Q: What does r2SCAN-L give for Cd substituting for Si in Ta2Si [I4/mcm] (1 in 8)?
A: The density of states within about 0.4 eV of the Fermi level is 0.588 states/eV per atom.

Task: estimate the DFT-HSE06 result for substitutional zinc on the gallium site (site 1 of 4) in monoclinic Ga₄N₂PAs [Pm, No. 6] (1 out of 16).
Answer: density of states within about 0.4 eV of the Fermi level 0.103 states/eV per atom

Q: What does HISS give for a neutral Ca-on-Pt antisite in CaPt4P2 [P42/mnm] (28-atom cell)?
A: The density of states within about 0.4 eV of the Fermi level is 0.298 states/eV per atom.

Q: What does optB88-vdW give for monoclinic NbWS₂Se₂ [Cm, No. 8]?
A: The density of states within about 0.4 eV of the Fermi level is 0.448 states/eV per atom.

Task: estimate the DFT (LDA) result for monoclinic Ba₂AgB₂S₆ [C2/m, No. 12].
Answer: density of states within about 0.4 eV of the Fermi level 0.197 states/eV per atom

Q: What does DFT-HSE06 give for a neutral Au vacancy (next to 7 In and 1 Sb) in Au3In4Sb2 [P3m1] (36-atom cell)?
A: The density of states within about 0.4 eV of the Fermi level is 0.320 states/eV per atom.

Q: What does DFT-PBEsol give for the neutral aluminum vacancy (next to 8 Co) in tetragonal Co₃NiAl₄ [P4/mmm, No. 123] (32 atoms per supercell)?
A: The density of states within about 0.4 eV of the Fermi level is 0.530 states/eV per atom and the largest spin moment on one atom is 0.000 μB.

Q: What does mTASK give for a neutral Ti vacancy (site 2 of 2) in HfTi4C5 [I4/mmm] (50-atom cell) (remark: doubtful: the cell's symmetry or starting geometry may have kept it from a lower structure)?
A: The density of states within about 0.4 eV of the Fermi level is 0.183 states/eV per atom.

Task: estimate the AM05 result for HfZr3Sb2As2 [P3m1].
Answer: density of states within about 0.4 eV of the Fermi level 0.324 states/eV per atom

Task: estimate the rev-vdW-DF2 result for a neutral native selenium interstitial in orthorhombic Sc₄CSe₃ [Cmmm, No. 65] (32 atoms per supercell).
Answer: density of states within about 0.4 eV of the Fermi level 0.354 states/eV per atom

Q: What does MS-PBEl give for a neutral aluminum-on-antimony antisite defect in orthorhombic InAlAsSb [Pmmn, No. 59] (32 atoms per supercell)?
A: The density of states within about 0.4 eV of the Fermi level is 0.378 states/eV per atom.

Q: What does OFR2 give for trigonal Sc₃HfC₂S₂ [P3m1, No. 156]?
A: The density of states within about 0.4 eV of the Fermi level is 0.266 states/eV per atom.